DFT-r2SCAN gives a neutral Li-on-Zr antisite in LiZrRhSn [F-43m] (32-atom cell) a mean outward NN displacement Δr around the defect of -0.116 Å and a largest displacement of a host atom of 0.299 Å.
DFT-r2SCAN gives the neutral point defect Al_{Ga} (site 2 of 3) in Cu4Ga3AlO8 [P2/m] (simulation box of 32 atoms) a mean outward NN displacement Δr around the defect of -0.051 Å and a largest displacement of a host atom of 0.053 Å.
r2SCAN+D3(BJ) predicts that the neutral point defect Vac_{S} (site 4 of 6) in ordered SnS1.5Te0.5 [P3m1] (simulation box of 48 atoms) has a mean outward NN displacement Δr around the defect of 0.038 Å and a largest displacement of a host atom of 0.654 Å.
DFT-r2SCAN gives the neutral point defect Vac_{Al} (site 4 of 4) in InGaAl4Sb6 [P1] (simulation box of 24 atoms) a mean outward NN displacement Δr around the defect of -0.146 Å and a largest displacement of a host atom of 0.228 Å.